DFT results

Cu3SbTe4 (space group I-42m), Zn substituting for Cu (site 2 of 2), 1 in 12 / HISS / average DOS within approximately ±0.4 eV of the Fermi level 0.198 states/eV per atom
IrSiTe (space group P2_1/c), (0 0 1)-oriented surface, 14.5 Å thick / HLE17 / work function Φ 5.52 eV
Zn3Al2Zr3N8 (space group Cm), neutral Al-on-Zr antisite defect (Al_Zr) (site 1 of 2), 32-site supercell, all Δμ = 0 relative to the elemental phases / DFT (LDA) (remark: doubtful: it includes the strain energy of another functional's geometry) / formation enthalpy 2.17 eV
Zn3Ga3Al (space group R-3), neutral Zn-on-Ga antisite defect (Zn_Ga), 28-site supercell, all Δμ = 0 relative to the elemental phases / DFT (LDA) (remark: doubtful: it includes the strain energy of another functional's geometry) / formation enthalpy 0.13 eV